Simulation summary

rev-vdW-DF2 gives WCl5 on tetragonal WSi2(112) with Si termination a shortest bond from adsorbate W to surface Si of 2.46 Å, a shortest bond from adsorbate W to surface W of 3.22 Å, a shortest bond from adsorbate Cl to surface Si of 2.19 Å and a longest W-Cl bond length within the adsorbate of 2.67 Å.